Simulation summary

At the EAM (force field) level, Al7Ag in P-6m2 shows a C44 of 16.74 GPa and a Poisson's ratio (Hill) of 0.366.
According to DFT (PBE), Li2AgSn in Fm-3m has a C44 of 40.85 GPa and a Poisson's ratio (Hill) of 0.315.